Simulation summary

α-cristobalite SiO$_{2}$(101) slab with single (Q3) silanols at a coverage of 4.9 nm⁻², C atom (in a molecule with no bond to the surface; bonded to 3 H and C) of intact adsorbed HexSH, surface coverage 0.61 nm⁻² | r2SCAN on r2SCAN+rVV10 geometries | Bader charge of C (ground state): -0.03 e | Bader charge of C (with the core hole, counting its charge): -1.09 e | adsorbate's gain of Bader electrons with the core hole (which overstates the charge transfer): 0.04
bare Ru(0001), C atom (bonded to H, N and C, and to Ru of the surface; one of 2 alike) of intact adsorbed imidazole, coverage 0.99 per nm² | r2SCAN on r2SCAN+rVV10 geometries | Bader charge of C (ground state): 0.28 e | Bader charge of C (with the core hole, counting its charge): -0.81 e | adsorbate's gain of Bader electrons with the core hole (which overstates the charge transfer): 0.85 | range of the initial-state C 1s shifts over the like atoms (highest less lowest): 0.12 eV